Computed values

1. PdAu (P4/nmm), Cd substituting for Pd, 1 in 16: LAK (remark: doubtful) DOS within ~0.4 eV of E<sub>F</sub> 0.570 states/eV per atom
2. ordered W<sub>0.6</sub>Mo<sub>0.4</sub>N (#8): AM05 DOS within ~0.4 eV of E<sub>F</sub> 0.528 states/eV per atom
3. ordered W<sub>0.75</sub>Mo<sub>0.25</sub>N (#187), O on the N site (next to 6 W), 1 in 12: PBE DOS within ~0.4 eV of E<sub>F</sub> 0.497 states/eV per atom
4. TiMoS2Te2 (P-6m2), Sb substituting for Te, 1 in 8: PBE+D3(BJ) DOS within ~0.4 eV of E<sub>F</sub> 0.608 states/eV per atom, spin polarisation near the Fermi level 11.75 %, net magnetic moment of the simulation cell (spin only) 1.059 μB, maximum local spin moment 0.214 μB
5. HfNbAlC (#164): PBEsol DOS within ~0.4 eV of E<sub>F</sub> 0.343 states/eV per atom
6. AgCu<sub>2</sub>Al<sub>2</sub> (#160), Ga on the Al site (next to 3 Ag, 6 Al and 3 Cu), 1 in 14: PBE DOS within ~0.4 eV of E<sub>F</sub> 0.319 states/eV per atom
7. NbMoCo<sub>4</sub> (#216), Fe on the Co site, 25% Fe: PBEsol DOS within ~0.4 eV of E<sub>F</sub> 1.420 states/eV per atom, spin polarisation near the Fermi level -1.14 %, net magnetic moment of the simulation cell (spin only) 3.367 μB, maximum local spin moment 1.762 μB
8. NaLiMn2S4 (Pmm2): PBE (remark: not the ground state; doubtful) DOS within ~0.4 eV of E<sub>F</sub> 0.390 states/eV per atom, spin polarisation near the Fermi level 50.16 %